Computed values

At the HSE06+SOC level, In0.3125Ga0.6875Sb/In0.375Al0.625Sb on In0.25Al0.75Sb(001) shows a CBM of In0.375Al0.625Sb relative to In0.3125Ga0.6875Sb of 0.729 eV, a VBM of In0.3125Ga0.6875Sb relative to In0.375Al0.625Sb of 0.264 eV, a calculated band gap Eg of In0.3125Ga0.6875Sb of 0.255 eV and a calculated band gap Eg of In0.375Al0.625Sb of 1.25 eV.
At the HSE06+SOC level, the AlGaN (18.75% Al)/InAlN (18.75% In) interface on a (10−10) GaN substrate shows a CBM of In0.1875Al0.8125N relative to Al0.1875Ga0.8125N of 0.0409 eV, a calculated band gap Eg of Al0.1875Ga0.8125N of 3.50 eV and a calculated band gap Eg of In0.1875Al0.8125N of 3.59 eV.
According to HSE06+SOC, the AlAsSb (31.25% Sb)/AlGaP (93.75% Al) interface on a (001) GaAs substrate has a CBM of Al0.9375Ga0.0625P relative to AlAs0.6875Sb0.3125 of -0.371 eV, a VBM of AlAs0.6875Sb0.3125 relative to Al0.9375Ga0.0625P of 0.952 eV, a calculated band gap Eg of AlAs0.6875Sb0.3125 of 1.29 eV and a calculated band gap Eg of Al0.9375Ga0.0625P of 1.87 eV.
According to HSE06+SOC, In0.25Al0.75As0.5P0.5/In0.125Al0.875P on GaAs(001) has a CBM of In0.125Al0.875P relative to In0.25Al0.75As0.5P0.5 of -0.316 eV, a VBM of In0.25Al0.75As0.5P0.5 relative to In0.125Al0.875P of 0.227 eV, a calculated band gap Eg of In0.25Al0.75As0.5P0.5 of 2.04 eV and a calculated band gap Eg of In0.125Al0.875P of 1.95 eV.
According to HSE06+SOC, the ZnCdSe (37.5% Zn)/ZnMgSe (56.25% Zn) interface on a (001) InP substrate has a CBM of Zn0.5625Mg0.4375Se relative to Zn0.375Cd0.625Se of 0.722 eV, a VBM of Zn0.375Cd0.625Se relative to Zn0.5625Mg0.4375Se of 0.305 eV, a calculated band gap Eg of Zn0.375Cd0.625Se of 1.62 eV and a calculated band gap Eg of Zn0.5625Mg0.4375Se of 2.64 eV.
At the HSE06+SOC level, the AlAs/Ge interface on a (110) Ge substrate (remark: this method failed a lab check: barrier for electrons) shows a CBM of Ge relative to AlAs of 0.00657 eV. Experiment gives the interface of Ge with AlAs a conduction band offset of 0.55 eV (AlAs's edge is the higher, 300 K).
According to HSE06+SOC, Hg0.25Cd0.6875Mg0.0625Te/InSb on In0.75Ga0.25Sb(110) (remark: this method failed a lab check: barrier for electrons) has a CBM of InSb relative to Hg0.25Cd0.6875Mg0.0625Te of -0.166 eV.
At the HSE06+SOC level, InAs0.9375P0.0625/In0.1875Ga0.8125As0.4375Sb0.5625 on GaSb(001) shows a CBM of In0.1875Ga0.8125As0.4375Sb0.5625 relative to InAs0.9375P0.0625 of 0.398 eV, a VBM of InAs0.9375P0.0625 relative to In0.1875Ga0.8125As0.4375Sb0.5625 of -0.462 eV, a calculated band gap Eg of InAs0.9375P0.0625 of 0.303 eV and a calculated band gap Eg of In0.1875Ga0.8125As0.4375Sb0.5625 of 0.240 eV.
According to HSE06+SOC, InAs/In0.25Al0.375Ga0.375As on In0.625Al0.375As(001) has a CBM of In0.25Al0.375Ga0.375As relative to InAs of 0.595 eV, a VBM of InAs relative to In0.25Al0.375Ga0.375As of 0.172 eV, a calculated band gap Eg of InAs of 0.319 eV and a calculated band gap Eg of In0.25Al0.375Ga0.375As of 1.09 eV.
According to HSE06+SOC, the In0.75Ga0.25As0.5P0.5/InAlAs (75% In) interface on a (001) InP substrate has a CBM of In0.75Al0.25As relative to In0.75Ga0.25As0.5P0.5 of 0.0593 eV, a VBM of In0.75Ga0.25As0.5P0.5 relative to In0.75Al0.25As of -0.141 eV, a calculated band gap Eg of In0.75Ga0.25As0.5P0.5 of 0.960 eV and a calculated band gap Eg of In0.75Al0.25As of 0.878 eV.
According to HSE06+SOC, In0.0625Al0.9375N/GaN on GaN(0001) has a CBM of GaN relative to In0.0625Al0.9375N of -0.974 eV, a calculated band gap Eg of In0.0625Al0.9375N of 4.72 eV and a calculated band gap Eg of GaN of 3.22 eV.
At the a dielectric-dependent hybrid+SOC level, Ca0.5Pb0.5SnO3/KTaO3 on SrSnO3(001) (remark: this method failed a lab check: barrier for electrons) shows a CBM of KTaO3 relative to Ca0.5Pb0.5SnO3 of -0.235 eV.
According to HSE06+SOC, GaAs0.3125P0.6875/GaAs0.125P0.875 on GaAs0.125P0.875(001) has a CBM of GaAs0.125P0.875 relative to GaAs0.3125P0.6875 of 0.00145 eV, a VBM of GaAs0.3125P0.6875 relative to GaAs0.125P0.875 of 0.152 eV, a calculated band gap Eg of GaAs0.3125P0.6875 of 2.00 eV and a calculated band gap Eg of GaAs0.125P0.875 of 2.15 eV.
According to HSE06+SOC, the Si/SiGe (43.75% Ge) interface on a (001) Si0.75Ge0.25 substrate has a CBM of Si0.5625Ge0.4375 relative to Si of 0.307 eV, a VBM of Si relative to Si0.5625Ge0.4375 of -0.333 eV, a calculated band gap Eg of Si of 0.961 eV and a calculated band gap Eg of Si0.5625Ge0.4375 of 0.936 eV.
At the HSE06+SOC level, the GaAs/In0.125Al0.5Ga0.375As0.1875P0.8125 interface on a (001) GaAs substrate shows a CBM of In0.125Al0.5Ga0.375As0.1875P0.8125 relative to GaAs of 0.0279 eV, a VBM of GaAs relative to In0.125Al0.5Ga0.375As0.1875P0.8125 of 0.573 eV, a calculated band gap Eg of GaAs of 1.30 eV and a calculated band gap Eg of In0.125Al0.5Ga0.375As0.1875P0.8125 of 1.91 eV.
According to HSE06+SOC, the Zn0.8125Mg0.1875S0.5625Te0.4375/ZnSSe (81.25% Se) interface on a (001) GaAs substrate has a CBM of ZnS0.1875Se0.8125 relative to Zn0.8125Mg0.1875S0.5625Te0.4375 of -0.303 eV, a VBM of Zn0.8125Mg0.1875S0.5625Te0.4375 relative to ZnS0.1875Se0.8125 of 0.543 eV, a calculated band gap Eg of Zn0.8125Mg0.1875S0.5625Te0.4375 of 2.16 eV and a calculated band gap Eg of ZnS0.1875Se0.8125 of 2.40 eV.